Simulation summary

Task: estimate the HSE06 result for a (010) slab of Ga2InScN4 (space group C2/m) (film thickness 6.3 Å).
Answer: calculated band gap 1.17 eV